costibite CoSbS by r2SCAN+rVV10 -> net moment 0.00 μB/atom